Simulation summary

## Ga2BeO4 in #62
r2SCAN results
a-axis lattice thermal conductivity at 300 K (r2SCAN, phonon BTE): 7.22 W/mK
r2SCAN lattice thermal conductivity κ_L in the b direction at 300 K from the phonon Boltzmann equation: 10.92 W/mK
lattice thermal conductivity κ_L in the c direction at 300 K from the phonon BTE with the r2SCAN functional: 14.00 W/mK
phonon MFP at 50% of cumulative κ_L at 300 K from the Boltzmann transport equation with r2SCAN: 54.3 nm
isotopically pure average lattice thermal conductivity at 300 K (r2SCAN, BTE): 10.84 W/mK
r2SCAN BTE 4ph share of heat-carrying phonon scattering at T = 300 K: 5.3 %

## PtFeKO4 in #26
r2SCAN+U results
calculated density: 7.17 g/cm3
energy above the convex hull of competing phases: 50 meV per atom

## BaWO3F2 in Ama2
HSE06 results
calculated band gap: 5.54 eV

## BaSeO3 in #9
DD-RSH-CAM with spin-orbit coupling results
calculated bandgap difference (lowest direct − fundamental, DD-RSH-CAM): 0.00 eV

## VBO4 in #13
r2SCAN+U results
bulk modulus K: 27 GPa

## AcZrNbO6 in P21/c
PBE0 results
electronic part of the relative permittivity (ε_el): 4.36
frequency of the lowest Γ-point optical mode: 57 1/cm
highest optical phonon frequency for q → 0 including the nonanalytic term: 841 1/cm

## Al2BiYS6 in #31
r2SCAN results
cell volume per atom: 20.4 Å3/atom

## Re2W3C2N in #187, gap: HSE06, wavelength: 365, period: 100, width: 30, height: 150
PBEsol, with independent particles results
real part of the film's complex refractive index at 365 nm: 4.14
365 nm k value of the film: 2.72